Simulation summary

Within r2SCAN meta-GGA, a neutral Ti-on-V antisite in Hf2TiV2S10 (P-3m1) (45-atom cell) is found to have a D(E) averaged from about 0.4 eV below to about 0.4 eV above E$_{F}$ of 0.285 states/eV per atom, a spin polarization P close to the Fermi level of 77.59 %, a net spin magnetisation per cell of 5.024 μ_B and a largest on-site spin moment of 1.275 μ_B.
MgZr$_{3}$Pt$_{2}$PdAl$_{2}$ (Amm2) was studied in MACE-MPA-0 (machine-learned potential) (remark: without LO-TO splitting), where its ω$_{max}$(Γ) equals 315 cm-1.
The point defect Mo$_\text{Zr}$ in ZrNi$_{2}$P$_{2}$ (I4/mmm) (1 in every 5 substituted) was studied in r2SCAN meta-GGA, where its lattice parameter a equals 3.676 Å, its unit-cell parameter c equals 9.557 Å, its average of the 16 shortest interatomic distances from the doping site equals 2.944 Å and its atomic volume change ΔΩ/Ω$_{0}$ equals 0.324 %.
Within r2SCAN meta-GGA, the point defect Fe$_\text{Ti}$ in MgLu$_{2}$TiO$_{6}$ (P2$_{1}$/c) (1 in every 4 substituted) is found to have a lattice parameter a of 5.192 Å, a b-axis length of 5.557 Å, a unit-cell parameter c of 9.128 Å, an average of the 6 shortest interatomic distances from the doping site of 1.938 Å and an atomic volume change ΔΩ/Ω$_{0}$ of -0.483 %.
The point defect Cu$_\text{Zn}$ in Sc$_{2}$ZnAl$_{3}$ (P6$_{3}$/mmc) (1 in every 6 substituted) was studied in r2SCAN meta-GGA, where its D(E) averaged from about 0.4 eV below to about 0.4 eV above E$_{F}$ equals 0.653 states/eV per atom.
Ca$_{2}$Pd$_{3}$ (Cmce) was studied in HSE06 hybrid DFT (remark: doubtful: it includes the strain energy of another functional's geometry), where its enthalpy of formation equals -0.8 eV/atom.
SnTeO$_{5}$ (C2/c) was studied in MACE-MPA-0 (machine-learned potential), where its Θ$_{D}$ (elastic) equals 275.5 K.
Ta2RuCoSi2 (R-3m) was studied in r2SCAN meta-GGA, where its D(E) averaged from about 0.4 eV below to about 0.4 eV above E$_{F}$ equals 0.650 states/eV per atom.